DFT results

clean amorphous HfO2 surface, surface Hf atom (bonded to 5 O, and to Cl of the adsorbate; 1.9 Å below the adsorbate-free surface's top heavy atom) beside reacted HfCl4 (split into Cl3Hf (on Hf and O) and Cl (on Hf)), adsorption density 0.84 nm⁻²; HSE06 ΔSCF on r²SCAN+rVV10 geometries (remark: its lab check passed, but had no case like this; one small patch, and a learned potential made the glass; its calibration, in a metal, may not carry over; other products may be lower; less sure for a transition metal in a compound); Hf 4f7/2 core ionization energy (relative to the vacuum level of the surface with no adsorbate, calibrated using one experimental peak) 21.61 eV